Computed values

LAK gives Pb2Si3C3Sn2 (R3m) (remark: doubtful: it includes the strain energy of another functional's geometry) a formation enthalpy of 0.54 eV atom⁻¹.
PET-OMat-S (machine-learned potential) predicts that Fe$_2$MnNi$_3$ (C2/m) has a formation enthalpy of -0.04 eV atom⁻¹.
PET-OMat-S (machine-learned potential) gives Ni3GeSi (Cmcm) a formation enthalpy of -0.36 eV atom⁻¹.
PBE gives Cr$_2$FeNRu (P4/mmm) a formation enthalpy of -0.07 eV atom⁻¹.
PBE gives HgNi$_3$O$_4$ (Pm$\bar{3}$n) a formation enthalpy of -0.51 eV atom⁻¹.
MACE-MPA-0 (machine-learned potential) gives AlBIn$_2$N$_4$ (I$\bar{4}$) a formation enthalpy of -0.44 eV atom⁻¹.
PBEsol predicts that LiNbS$_3$ (C2/m) has a formation enthalpy of -1.01 eV atom⁻¹.
PBE predicts that Ge$_6$Se$_7$Sn$_2$Te (Pm) (remark: doubtful: it includes the strain energy of another functional's geometry) has a formation enthalpy of -0.26 eV atom⁻¹.
PBEsol gives Na2MnF6 (Fm-3m) a formation enthalpy of -2.57 eV atom⁻¹.
PBE+D3(BJ) predicts that LiBeAs (P4/nmm) has a formation enthalpy of -0.50 eV atom⁻¹.
PET-OMat-S (machine-learned potential) gives H$_2$RbTl (P4/mmm) a formation enthalpy of 0.20 eV atom⁻¹.
r2SCAN predicts that O$_8$Ti$_3$Zr (Cmmm) has a formation enthalpy of -3.23 eV atom⁻¹.
r2SCAN predicts that As$_7$Pt$_4$Sb (R3) (remark: doubtful: it includes the strain energy of another functional's geometry) has a formation enthalpy of -0.57 eV atom⁻¹.
RPBE gives SSeSn (Imma) (remark: doubtful: it includes the strain energy of another functional's geometry) a formation enthalpy of -0.29 eV atom⁻¹.
optB88-vdW predicts that WSSe (P-3m1) (P-3m1 order with 15% unlike pairs) (remark: doubtful: it includes the strain energy of another functional's geometry) has a formation enthalpy of -0.76 eV atom⁻¹.
r²SCAN+D3(BJ) gives Al$_2$SeTe (R3m) a formation enthalpy of -0.59 eV atom⁻¹.